DFT results

We ran PBEsol on PtNiGeSi in P2$_{1}$/m and found that its DOS within ~0.2 eV of E$_{F}$ is 0.364 states/eV per atom.

When the TiN(001) surface (film 6.3 angstroms in thickness) is calculated with PBE, the DOS within ~0.2 eV of E$_{F}$ is 0.399 states/eV per atom.